{"compound": "amorphous Al2O3 with 7.2 F atoms/nm²", "system": "surface Al atom (bonded to 2 F and O, and to 2 F of the adsorbate; level with the adsorbate-free surface's top heavy atom) beside reacted MoF6 (turned into F6MoO (with O from the slab, on Al)), adsorbed at a surface density of 0.90 × 10¹⁴ per cm²", "method": "r2SCAN ΔSCF on r2SCAN+rVV10 geometries", "remark": "its lab check passed, but had no case like this; one small patch, and a learned potential made the glass; the surface is metastable, as it has a lower form; its calibration, in a metal, may not carry over; other products may be lower", "Al 2p3/2 binding energy (referenced to the vacuum level of the adsorbate-free surface, calibrated to one measured line) [eV]": 81.79}
{"compound": "Ru(0001) with 1 ML of H in fcc sites", "system": "O atom (bonded to Ru; one of 2 alike) of intact adsorbed RuO4, adsorbed at a surface density of 0.99 × 10¹⁴ per cm²", "method": "RPBE ΔSCF on r2SCAN+rVV10 geometries", "remark": "its lab check passed, but had no case like this; at best metastable, as a reacted form is lower; a charge-transfer final state, so the main line may lie higher", "oxygen 1s electron binding energy below the Fermi level after calibration against a single experimental peak [eV]": 529.33}